Calculated properties

DFT (PBE) predicts that an aluminum-for-silicon substitution (site 2 of 3) in Ge<sub>3</sub>Si<sub>3</sub>C<sub>2</sub> (P3m1) (1 in 12) (remark: doubtful: it includes the strain energy of another functional's geometry) has a substitution energy of -1.70 eV.
PW91 gives an oxygen-for-nitrogen substitution in w-boron nitride (P6<sub>3</sub>mc) (1 in 18) (remark: doubtful: it includes the strain energy of another functional's geometry) a substitution energy of 3.08 eV.
DFT (PBE) predicts that a cobalt-for-nickel substitution in C15 HfNi<sub>2</sub> (1 in 16) has a substitution energy of 0.16 eV.
PET-OMat-S (machine-learned potential) predicts that a tantalum-for-molybdenum substitution (next to 6 S) in Mo<sub>3</sub>CrS<sub>4</sub>Se<sub>4</sub> (P3m1) (1 in 9) (remark: doubtful: it includes the strain energy of another functional's geometry) has a substitution energy of -0.57 eV.
MACE-MPA-0 (machine-learned potential) predicts that a zinc-for-gallium substitution in YScGaN<sub>3</sub> (P3m1) (1 in 4) has a substitution energy of 0.66 eV.
r2SCAN meta-GGA predicts that In substituting for Sn in Y2Al3SnSi (Cm) (1 in 4) has a substitution energy of 0.24 eV.
MACE-MPA-0 (machine-learned potential) gives a carbon-for-nitrogen substitution (next to 4 In and 2 Y) in YIn<sub>3</sub>N<sub>4</sub> (Pm-3m) (1 in 16) a substitution energy of 2.62 eV.
DFT-LDA predicts that Al substituting for Ti in Ti3Si3N8 (P-6) (1 in 6) (remark: doubtful: it includes the strain energy of another functional's geometry) has a substitution energy of 1.75 eV.
r2SCAN+D3(BJ)+SOC predicts that a sulfur-for-phosphorus substitution (next to 3 Ta and 3 W) in TaWMoP<sub>3</sub> (P3m1) (1 in 12) (remark: doubtful: it includes the strain energy of another functional's geometry) has a substitution energy of 0.40 eV.
revPBE+D3(BJ) gives an aluminum-for-magnesium substitution (site 1 of 3) in CaMg<sub>7</sub>Si<sub>4</sub> (P-43m) (1 in 14) (remark: doubtful: it includes the strain energy of another functional's geometry) a substitution energy of 0.69 eV.
DFT (PBE) predicts that V substituting for Mo in WMoO6 (P4mm) (1 in 4) has a substitution energy of 0.67 eV.
DFT (PBE) gives an indium-for-cadmium substitution in CdZn<sub>2</sub>S<sub>3</sub> (I-4m2) (1 in 5) a substitution energy of 1.15 eV.